We ran r²SCAN on monoclinic SrAuScSe<sub>3</sub> in P2<sub>1</sub>/m (remark: has imaginary modes) and found that its most imaginary phonon frequency is -15 cm-1.
When alpha-tungsten trioxide in P4/ncc is calculated with r²SCAN (remark: has imaginary modes), the most imaginary phonon frequency is -124 cm-1 and the highest phonon frequency is 1077 cm-1.
We ran r²SCAN on γ-Cu3Sn in Fm-3m (remark: has imaginary modes) and found that its most imaginary phonon frequency is -56 cm-1 and its highest phonon frequency is 207 cm-1.
When monoclinic MgSnSiO<sub>5</sub> in C2/c is calculated with r²SCAN (remark: has imaginary modes), the most imaginary phonon frequency is -101 cm-1, the highest phonon frequency is 1044 cm-1 and the highest longitudinal phonon frequency at gamma is 1044 cm-1.
When double perovskite Ba<sub>2</sub>LuNbO<sub>6</sub> is calculated with r²SCAN (remark: has imaginary modes), the most imaginary phonon frequency is -27 cm-1 and the highest phonon frequency is 805 cm-1.
When monoclinic Ba<sub>2</sub>Ir<sub>3</sub>O<sub>10</sub> in C2/m is calculated with r²SCAN (remark: has imaginary modes), the most imaginary phonon frequency is -68 cm-1.
We ran r²SCAN+rVV10 on orthorhombic iodine (remark: has imaginary modes) and found that its most imaginary phonon frequency is -34 cm-1 and its highest phonon frequency is 174 cm-1.
When trigonal BaAgScF<sub>6</sub> in P-31c is calculated with r²SCAN (remark: has imaginary modes), the most imaginary phonon frequency is -29 cm-1, the highest phonon frequency is 537 cm-1 and the highest longitudinal phonon frequency at gamma is 537 cm-1.
We ran r²SCAN on monoclinic Sr<sub>2</sub>PtHfO<sub>6</sub> in C2/m (remark: has imaginary modes) and found that its most imaginary phonon frequency is -54 cm-1 and its highest phonon frequency is 836 cm-1.
We ran r²SCAN on trigonal CaZnO<sub>2</sub> in P3<sub>1</sub>21 (remark: has imaginary modes) and found that its most imaginary phonon frequency is -22 cm-1, its highest phonon frequency is 632 cm-1 and its highest longitudinal phonon frequency at gamma is 631 cm-1.
We ran r²SCAN on orthorhombic YAuO<sub>3</sub> in Pbcm (remark: has imaginary modes) and found that its most imaginary phonon frequency is -19 cm-1, its highest phonon frequency is 715 cm-1 and its highest longitudinal phonon frequency at gamma is 714 cm-1.
When hexagonal LuNiPb in P-62m is calculated with r²SCAN (remark: has imaginary modes), the most imaginary phonon frequency is -20 cm-1 and the highest phonon frequency is 192 cm-1.
When Mg3BN3 in P63/mmc is calculated with r²SCAN (remark: has imaginary modes), the most imaginary phonon frequency is -67 cm-1 and the highest phonon frequency is 1848 cm-1.
When WAl2 in P6422 is calculated with r²SCAN (remark: has imaginary modes), the most imaginary phonon frequency is -116 cm-1 and the highest phonon frequency is 412 cm-1.
When AgCuZrS3 in Cmcm is calculated with r²SCAN (remark: has imaginary modes), the most imaginary phonon frequency is -26 cm-1, the highest phonon frequency is 340 cm-1 and the highest longitudinal phonon frequency at gamma is 334 cm-1.
We ran r²SCAN on Sc2Au2Sn in P4/mbm (remark: has imaginary modes) and found that its most imaginary phonon frequency is -55 cm-1 and its highest phonon frequency is 247 cm-1.
When tetragonal strontium aluminum tantalate (Sr<sub>2</sub>AlTaO<sub>6</sub>) in P4/mmm is calculated with r²SCAN (remark: has imaginary modes), the most imaginary phonon frequency is -158 cm-1, the highest phonon frequency is 985 cm-1 and the highest longitudinal phonon frequency at gamma is 822 cm-1.
We ran r²SCAN+rVV10 on rhombohedral Sb<sub>2</sub>TeS<sub>2</sub> in R3m (remark: has imaginary modes) and found that its most imaginary phonon frequency is -47 cm-1, its highest phonon frequency is 256 cm-1 and its highest longitudinal phonon frequency at gamma is 254 cm-1.
We ran r²SCAN on monoclinic Zn<sub>2</sub>Sn<sub>3</sub>O<sub>8</sub> in C2/m (remark: has imaginary modes) and found that its most imaginary phonon frequency is -44 cm-1, its highest phonon frequency is 697 cm-1 and its highest longitudinal phonon frequency at gamma is 689 cm-1.
We ran r²SCAN+rVV10 on tetragonal NaAg<sub>3</sub>Cl<sub>4</sub> in I-42m (remark: has imaginary modes) and found that its most imaginary phonon frequency is -45 cm-1, its highest phonon frequency is 247 cm-1 and its highest longitudinal phonon frequency at gamma is 247 cm-1.
When trigonal Ba<sub>3</sub>MnGe<sub>2</sub>O<sub>8</sub> in P-3m1 is calculated with r²SCAN+U (remark: has imaginary modes), the most imaginary phonon frequency is -61 cm-1, the highest phonon frequency is 874 cm-1 and the highest longitudinal phonon frequency at gamma is 870 cm-1.
We ran r²SCAN on orthorhombic BiV<sub>3</sub>O<sub>9</sub> in C222<sub>1</sub> (remark: has imaginary modes) and found that its most imaginary phonon frequency is -55 cm-1, its highest phonon frequency is 1044 cm-1 and its highest longitudinal phonon frequency at gamma is 1040 cm-1.
When TlAlO2 in Fd-3m is calculated with r²SCAN (remark: has imaginary modes), the most imaginary phonon frequency is -169 cm-1, the highest phonon frequency is 991 cm-1 and the highest longitudinal phonon frequency at gamma is 984 cm-1.
We ran r²SCAN on tetragonal IrGa<sub>3</sub> in P4<sub>2</sub>/mnm (remark: has imaginary modes) and found that its most imaginary phonon frequency is -36 cm-1.
When orthorhombic IrIn<sub>2</sub> in Fddd is calculated with r²SCAN (remark: has imaginary modes), the most imaginary phonon frequency is -28 cm-1 and the highest phonon frequency is 213 cm-1.
We ran r²SCAN+rVV10 on monoclinic In<sub>2</sub>ZrF<sub>6</sub> in C2/m (remark: has imaginary modes) and found that its most imaginary phonon frequency is -21 cm-1, its highest phonon frequency is 586 cm-1 and its highest longitudinal phonon frequency at gamma is 582 cm-1.
When tetragonal CoGeON in P4/mmm is calculated with r²SCAN (remark: has imaginary modes), the most imaginary phonon frequency is -371 cm-1 and the highest phonon frequency is 453 cm-1.
We ran r²SCAN+U on tetragonal Sn<sub>2</sub>MoO<sub>6</sub> in P4<sub>2</sub>/mnm (remark: has imaginary modes) and found that its most imaginary phonon frequency is -230 cm-1 and its highest phonon frequency is 767 cm-1.
When Sr3NbV2O9 in P2 is calculated with r²SCAN+U (remark: has imaginary modes), the most imaginary phonon frequency is -63 cm-1 and the highest phonon frequency is 819 cm-1.
When rhombohedral SrPtCl<sub>6</sub> in R-3m is calculated with r²SCAN+rVV10 (remark: has imaginary modes), the most imaginary phonon frequency is -58 cm-1 and the highest phonon frequency is 366 cm-1.
When cubic Ti<sub>3</sub>WN<sub>4</sub> in Pm-3m is calculated with r²SCAN (remark: has imaginary modes), the most imaginary phonon frequency is -97 cm-1 and the highest phonon frequency is 656 cm-1.
We ran r²SCAN on Wadsley–Roth Nb<sub>9</sub>O<sub>21</sub>(PO<sub>4</sub>) in I-4 (remark: has imaginary modes) and found that its most imaginary phonon frequency is -149 cm-1, its highest phonon frequency is 1114 cm-1 and its highest longitudinal phonon frequency at gamma is 1111 cm-1.